1. O interstitial near the interface of SiO2 on the (0001) and (000-1) faces of 4H-SiC, model 3, 4.6 Å into the 4H-SiC from interface 1, the Si face, (0001), of 4H-SiC against SiO2, bonded to 1 C + 1 Si at charge 0, bonded to 3 Si at charge -2: TASK (remark: one site in one model; one charge is only metastable; the same calculation in HSE06 missed its lab check) E(0/-1) − E_V in terms of the 4H-SiC valence band edge 3.28 eV